First-principles data

Crystal & System & Method & Remark & Conduction band minimum below the vacuum level [eV] \\
\hline
gallium monoselenide (GaSe) & two-dimensional structure, bilayer, 0° twist, Se atop Se & DFT (LDA) & - & 4.2 \\
silicon monophosphide (SiP) & two-dimensional structure, double layer, 180° relative rotation, P facing a hollow of the other layer & DFT (LDA) & - & 4.8 \\
MgSnSi2O6 & sheet, two layers, parallel, Sn over Mg & rev-vdW-DF2 & doubtful & 1.6 \\
PbZnSe$_2$ & two-dimensional structure & mBEEF & doubtful & 2.6 \\
PbAt$_2$ & two-dimensional structure, two stacked monolayers, same orientation, astatine above deeper-lying astatine & DFT-HSE06 & - & 3.8 \\